Calculated properties

RHO-type zeolite SiO2 (space group Im-3m); r2SCAN meta-GGA; density ρ 1.45 g cm⁻³; E_hull (compound itself excluded from the hull) 22 meV per atom; atomisation energy per atom 6.45 eV per atom; vs lab value: SiO2 (amorphous, fused quartz): density = 2200 kg/m³ (298 K); SiO2 (phase not stated): cohesive energy = 1864.9 kJ/mol (enthalpy of atomisation at 298 K)
monoclinic C3Cr2Sc2 (space group C2/m, #12); r2SCAN meta-GGA; density ρ 4.65 g cm⁻³; E_hull (compound itself excluded from the hull) 31 meV per atom; atomisation energy per atom 5.82 eV per atom; Fermi-level density of states 0.38 per eV per atom